Computed values

With HSE, we obtain for a Pt interstitial defect in sapphire (Al$_{2}$O$_{3}$) (charge +1, spin 1/2, about C1 symmetry, nucleus: O with 3 Al at 1.84 to 2.06 Å and 1 Pt at 2.05 Å, 2.05 Å from the atom with the most spin) a ¹⁷O A$_{iso}$ of -41.6 MHz, an axial component of the ¹⁷O hyperfine tensor, (A∥ − A$_{iso}$)/2 of -16.5 MHz, a ¹⁷O quadrupole coupling constant of -3.29 MHz, a quadrupolar asymmetry parameter η$_{Q}$ of 0.64, a N↑ − N↓ in the atom's Voronoi cell of 0.093 electrons and a local s-channel spin population (PAW-sphere projection) of 0.005 electrons.